formula & symmetry & case & method & remark & result \\
\hline
CO/Mo5Si3(110) (Si-terminated) & - & - & r2SCAN+rVV10//rev-vdW-DF2 & the same calculation in rev-vdW-DF2 missed its lab check & adsorption energy (negative values indicate binding) -1.72 eV; reaction energy to form it from the gases CH4, H2O and H2 1.36 eV \\
amorphous In-Zn oxide (In:Zn = 5:1) & - & O atom (bonded to 3 In; to 4 In without the defect; 2.98 Å from the defect) at interstitial H (charge -1; as H on metal; nearest metals In at 1.8 Å, In at 2.6 Å, In at 2.7 Å, In at 3.0 Å and In at 3.1 Å) & r2SCAN & such values missed their lab check; a learned potential made the glass; usually not the lowest form at this charge & ¹⁷O quadrupolar coupling constant C_Q 3.43 MHz; quadrupolar asymmetry 0.56 \\
aqueous conversion of [Y(NH2OH)(H2O)7]³⁺ (square antiprismatic, singlet, ligand bound by 1 O on N, protonated at amine N) to [Y(NH2OH)(H2O)8]³⁺ (tricapped trigonal prismatic, singlet, ligand bound by 1 O on N, protonated at amine N) & - & balanced by liquid water; ligand, in any protonation state: hydroxylamine & ωB97M-V/SMD//B3LYP-D4 with no outer waters & not checked against measurements & standard free energy change ΔG° at 25 °C 9.7 kJ/mol \\
amorphous SiO2 surface bearing 4.1 OH groups per nm² & - & tris(tert-butoxy)(hydroxy)silane adsorbed, 1.45 nm² of surface per supercell & rev-vdW-DF2//r2SCAN+rVV10 & not checked against measurements; one patch of a glass that a learned potential made; the slab has a lower form & molecular ΔE_ads (negative for binding) -1.44 eV \\
NiSi & Pnma, orthorhombic & free-standing [100] NW (diameter 0.77 nm), 20 atoms per unit cell, composition Ni10Si10 & PBEsol on rescaled r2SCAN geometries & not checked against measurements; partly reconstructed from the ideal cut & excess energy with respect to bulk at 0 K 0.817 eV/atom; excess energy normalized by the nominal surface area at 0 K 2.13 J/m2 \\
CH3C(CH)NC(CH3)(O)NC(CH2)CH2(a) → CH3C(CH)NC(CH3)O(a) + CH2C(CH2)N(a) on the copper (111) surface & - & - & RPBE//rev-vdW-DF2 & not checked against measurements & energy of reaction with all species adsorbed separately -0.80 eV \\
gas-phase DI process e⁻ + Ga(SiH3)3 → 2e⁻ + Ga(SiH3)2⁺ + SiH3 & - & - & CCSD(T)//ωB97X-D3(BJ) & not checked against measurements & thermodynamic energy threshold E_thr at 0 K 9.06 eV \\
Rh2Si-terminated MnP-type RhSi(101) / 2.6 O atoms per nm² / Rh2Si-terminated MnP-type RhSi(101) junction & - & stacking from bottom to top, close-packed rows parallel, leads aligned & PBEsol & the same calculation in r2SCAN missed its lab check; an idealized interface; the parted faces rebuild; a lower structure may exist & separation energy per unit area at the weakest plane 3.20 J/m2 \\
a-In–Ga–Zn–O with cation ratio In:Ga:Zn = 1:1:2 & - & O atom (bonded to 1 In, 1 Ga and 2 Zn at 1.90 to 2.28 Å), melt-quench model no. 6, without defects & LAK on r2SCAN geometries & such values missed their lab check; a learned potential made the glass & ¹⁷O quadrupolar coupling constant C_Q 4.05 MHz \\
one Cl atom on free-standing monolayer h-BN with a single B vacancy & - & at the transition state for passing through & HSE06-D3(BJ) on r2SCAN+rVV10 geometries & - & computed Γ-point energy gap Eg in a supercell with 71 sheet atoms 2.58 eV \\
RuAl & Pm-3m, cubic & N bound to the Ru vacancy, N coordination: 2 Al + 3 Ru, vacancy E_f included, N ref.: NH3 with H2 evolved, Ru ref.: pure element & r2SCAN+rVV10 on rescaled r2SCAN geometries & not checked against measurements & solution energy E_sol excluding zero-point energy 2.89 eV; solution energy E_sol with r²SCAN ZPE 2.48 eV \\
one B adatom on pristine θ-TaN(0001) with Ta termination & - & - & transition-state theory on RPBE with rev-vdW-DF2's prefactor & the same calculation in r2SCAN+rVV10 missed its lab check on barriers & k_hop per path along the easiest direction (T = 25 °C) 83 s⁻¹; k_hop per path along the easiest direction (T = 100 °C) 14000 s⁻¹; k_hop per path along the easiest direction (T = 250 °C) 5.1e+06 s⁻¹; k_hop per path along the easiest direction (T = 400 °C) 1.3e+08 s⁻¹ \\
the gas-phase silylation SiCl4 + SiH2Cl2 → SiHCl2SiCl3 + HCl & - & - & ωB97M-V//ωB97X-D3(BJ) & not checked against measurements & heat of reaction ΔH at 298 K 96.2 kJ/mol; reaction Gibbs energy ΔrG at 100 °C and 1 bar 96.5 kJ/mol; reaction Gibbs energy ΔrG at 200 °C and 1 bar 97.5 kJ/mol; reaction Gibbs energy ΔrG at 300 °C and 1 bar 98.5 kJ/mol; reaction Gibbs energy ΔrG at 400 °C and 1 bar 99.6 kJ/mol \\
amorphous InGaZnO4 & - & O atom (bonded to 1 In and 3 Ga; to 1 In and 2 Ga without the defect; 2.76 Å from the defect) at an O vacancy (charge 0; the missing O was bonded to 2 Ga and 1 Zn; nearest metals Ga at 1.1 Å, Zn at 2.1 Å, Ga at 2.8 Å, Ga at 3.0 Å and Ga at 3.2 Å) & HSE06 on r2SCAN geometries & such values missed their lab check; a learned potential made the glass; the sign means little, as η is near 1 & ¹⁷O quadrupolar coupling constant C_Q 1.07 MHz \\
adsorbate-free Si(100) with buckled Si-Si dimers in a p(2×2) arrangement & - & N atom (bonded to 2 N) of intact adsorbed benzotriazole, surface coverage 0.85 nm⁻² & HSE06 ΔSCF on r2SCAN+rVV10 geometries & its lab check passed, but had no case like this; less sure, as electrons probably drifted into a level that the hole pulls down & nitrogen 1s ionisation energy referred to the adsorbate-free surface's vacuum level after calibration against a single measured line 405.62 eV \\
OOH(ads) → OH(ads) + O(ads) on the Ru(0001) surface & - & - & optB88-vdW//rev-vdW-DF2 & the same calculation in rev-vdW-DF2 missed its lab check; a bond is so stretched that an adsorbate may be little more than its pieces; the path may not begin at the reactant's pose; no saddle was found on the path & activation energy along the proposed path, from the adsorbed reactant 0.00 eV \\